Calculated properties

[r²SCAN+rVV10] ferroelectric o-phase (Pca21) Hf0.5Zr0.5O2 (001) layer between two grounded W (110) contacts, 8 cation planes thick, ordered alloy, bcc W strained to fit the film, single domain, polarization counted from cubic fluorite, with Ga in place of all the outermost cations and 1/2 O removed for each outermost cation at its top interface, polarized away from the top interface (remark: not checked against measurements): mean out-of-plane polar cation-anion offset in the bulk = 0.29 Å
[HISS] Ge dangling bond (backed by three O) with Sb in place of the Ge near the interface of GeO2 on Ge(001), 3.6 Å into the amorphous GeO2 from interface 2 (remark: one site in one model; shallow levels aren't counted): stable charge across the gap of Ge = 0.00 e
[DFT-r2SCAN] amorphous In-Ga mixed oxide with a molar In-to-Ga ratio of 1:1, In atom (bonded to 6 O; to 5 O without the defect; 3.90 Å from the defect) at an O vacancy with one H 3.3 Å away (charge -1; as H on metal; the missing O was bonded to 1 In and 2 Ga; the metals nearest to the vacant site are In at 1.5 Å, Ga at 1.7 Å, Ga at 2.7 Å, Ga at 3.5 Å and In at 3.7 Å) (remark: such values missed their lab check, which had only other elements; a learned potential made the glass; metals trap two of the electrons, and in HSE06 such forms are almost never as stable as charge +1): quadrupole coupling C_Q of ¹¹⁵In = 242 MHz, field-gradient asymmetry η = 0.26
[ωB97M-V/C-PCM//B3LYP-D4] the aqueous cleavage of the Si-N bond of SiF3-NHSi(CH3)3 (a cluster model of SiCN) by H3PO4, 3 further explicit waters, etchant at 1 mol/L, associative path (remark: this method missed its lab check): Gibbs energy of the reactant complex relative to the separated reactants (25 °C) = 34.4 kJ/mol, Gibbs energy of the first intermediate relative to the separated reactants (adduct, 25 °C) = 18.1 kJ/mol, Gibbs energy of the second transition state relative to the separated reactants (H transfer, 25 °C) = 23.8 kJ/mol, Gibbs energy of the second intermediate relative to the separated reactants (adduct, 25 °C) = -7.1 kJ/mol, Gibbs energy of the third transition state relative to the separated reactants (Si-O forms, 25 °C) = 5.5 kJ/mol, Gibbs energy of the third intermediate relative to the separated reactants (adduct, 25 °C) = -31.4 kJ/mol
[HSE06 on r²SCAN geometries] a-In–Ga–Zn–O with cation ratio In:Ga:Zn = 1:3:6, O atom (bonded to 1 Ga and 2 Zn; to 1 Ga and 3 Zn without the defect; 3.26 Å from the defect) at interstitial H (charge -1; as H on metal; nearest metals Zn at 1.7 Å, Zn at 1.7 Å, Ga at 2.9 Å, Zn at 3.1 Å and Ga at 3.4 Å) (remark: such values missed their lab check; a learned potential made the glass; usually not the lowest form at this charge): quadrupole coupling C_Q of ¹⁷O = 4.96 MHz
[transition-state theory on ωB97M(2)//PBE0-D3(BJ) with Lindemann falloff] gas-phase reaction CH3CH2N(CH3)CH3 → HN(CH3)2 + C2H4 (remark: the same calculation in ωB97M-V missed its lab check on main-group rates): log10 of the rate constant in s⁻¹ (300 °C, in 100 Pa of N2) = -11.7
[DFT-HSE06] bixbyite In2O3 (space group Ia-3), Zn on In's site next to a vacancy of In, on the In site with 6 O neighbours at a mean 2.18 Å and the In site with 6 O neighbours at a mean 2.19 Å, net spin 4 μB at charge +2 and 3 μB at charge +1 (remark: the same atoms are lower as another defect; the spin is unsure): mass-weighted displacement ΔQ between the charge states (+2/+1) = 2.95 amu^½ Å, largest displacement of an atom between the charge states (+2/+1) = 0.16 Å
[a mean-field microkinetic model on rev-vdW-DF2 (worse than guessing on published processes)] WCl5/B2H6 thermal ALD process for W on W(110), doses: 10 Pa for 2 s then 100 Pa for 10 s, with 5 s purges (remark: this model missed its lab check; rests on which adsorbates are assumed to crowd each other; the precursor may go on decomposing, so the real window may end far lower; the film may be impure; by-products leave only because the model's crowding weakens their binding): highest temperature of the ALD window (scanned from 50 to 400 °C) = 400 °C